Simulation summary

MgAg2SiTeSe3 (Cm, no. 8)
functional: HSE
formation energy: -0.56 eV per atom

Ni5TiS2 (I4/mmm, no. 139)
functional: rev-vdW-DF2
formation energy: -0.51 eV per atom

Co2Sn (P6_3/mmc, no. 194)
functional: PET-OMat-S (machine-learned potential)
formation energy: 0.14 eV per atom

Ag2Te3 (R-3m, no. 166)
functional: r2SCAN+D3(BJ)
formation energy: 0.01 eV per atom

CrAs2 (P63/mmc)
functional: MS2
formation energy: 0.05 eV per atom

Cr10FeCo (I4/mmm, no. 139)
functional: SevenNet-0 (machine-learned potential)
formation energy: 0.01 eV per atom

TiRhCoTl (I-4m2, no. 119)
functional: GGA-PBEsol
formation energy: -0.19 eV per atom

SrMg2As2O8 (P-3, no. 147)
functional: MACE-MPA-0 (machine-learned potential)
formation energy: -2.27 eV per atom

MgHg3S2TeSe (Pm)
functional: LAK
remark: doubtful: it includes the strain energy of another functional's geometry
formation energy: -0.34 eV per atom

Hf8Ru3Au (P4/mmm, no. 123)
functional: MS0
formation energy: -0.53 eV per atom

ordered Cd0.6Zn0.4Se0.4Te0.6 (Imm2, no. 44)
functional: GGA-PBEsol
formation energy: -0.45 eV per atom

Cd2Mg5S4Se3 (R3m, no. 160)
functional: DFT-LDA
remark: doubtful: it includes the strain energy of another functional's geometry
formation energy: -1.18 eV per atom

TlIn4I5 (R-3m, no. 166)
functional: HSE
formation energy: -0.62 eV per atom

Mg2PbSnSe4 (P2/m, no. 10)
functional: PET-OMat-S (machine-learned potential)
formation energy: -0.83 eV per atom

Ta7Ag6 (R-3m, no. 166)
functional: PET-OMAD-S (machine-learned potential)
formation energy: 0.36 eV per atom

Cs2PdTe2 (Immm, no. 71)
functional: SevenNet-l3i5+D3(BJ) (machine-learned potential)
formation energy: -0.82 eV per atom

ordered In0.875Al0.125N (Amm2, no. 38)
functional: vdW-DF3-opt1
remark: doubtful: it includes the strain energy of another functional's geometry
formation energy: -0.25 eV per atom

Sr2NiH4 (I4/mmm, no. 139)
functional: rSCAN
formation energy: -0.45 eV per atom

MoCr4Al (F-43m, no. 216)
functional: r²SCAN
formation energy: 0.12 eV per atom

WPt5 (P-62m, no. 189)
functional: GGA-PBEsol
formation energy: -0.19 eV per atom

Sn2GePb (I-42d, no. 122)
functional: GGA-PBEsol
formation energy: 0.12 eV per atom

Cr6CoNi (P-6m2)
functional: PET-OMat-S (machine-learned potential)
formation energy: 0.25 eV per atom

ordered Hg0.375Zn0.625S0.625Se0.375 (P3m1, no. 156)
functional: SOGGA
formation energy: -0.47 eV per atom

ordered Mg0.5Cd0.5Zn2Rh4Sn (I4/mmm, no. 139)
functional: GGA-PBEsol
formation energy: -0.45 eV per atom